rhombohedral ordered HTa0.5Nb0.5O3 (space group R3, No. 146) / PBEsol (remark: doubtful: it includes the strain energy of another functional's geometry) / formation energy from the elements -2.15 eV/atom
gray selenium (Se), +4.5% shear, axes [1-100] and [0001] / PBE+D3(BJ) (remark: without LO-TO splitting) / top zone-centre optical mode 206 cm⁻¹ [expt.: unstrained Se (trigonal, P3121): highest zone-centre phonon = 29.5 meV (A1 mode, Raman)]